DFT results

Formula	Space group	Functional	Remark	Maximum zone-center phonon frequency (no LO-TO splitting) [cm-1]
hexagonal Nb4WCN4	P-6m2, hexagonal	hybrid DFT (HSE06)	without LO-TO splitting	695
tetragonal VGeP	I4mm, tetragonal	DFT (r2SCAN)	without LO-TO splitting	317